Compound	Space group	System	Theory	Remark	Formation energy [eV]
Al7As2Sb5	Cm	neutral Al vacancy (site 2 of 7), 42-atom cell, from the pure elements	AM05	doubtful: it includes the strain energy of another functional's geometry	2.59